* (001) surface of SnF4, top Sn atom (originally bonded to 6 F) carrying 2 NMe2 (the surface has 2 F fewer), 1.65 nm² cell: r2SCAN+rVV10 (remark: a state may be metastable) q_Bader(Sn) 2.50 e, total ligand charge from Bader analysis -0.67 e, Δz of the Sn atom (positive outward) 0.48 Å, bond length from the Sn atom to its nearest bonded surface atom 2.10 Å, remaining surface coordination of the Sn atom, ligands excluded 3
* SnO2(110) (rutile, fluorinated, F coverage 9.3 nm⁻²), top Sn atom (originally bonded to 5 O and 1 F) carrying 3 acac (the surface has 3 F fewer), 1.29 nm² cell: r2SCAN+rVV10 (remark: a state may be metastable; crowded by its periodic images; sensitive to the slab's thickness) q_Bader(Sn) 2.63 e, total ligand charge from Bader analysis -1.75 e, Δz of the Sn atom (positive outward) 2.50 Å, bond length from the Sn atom to its nearest bonded surface atom 2.07 Å, remaining surface coordination of the Sn atom, ligands excluded 1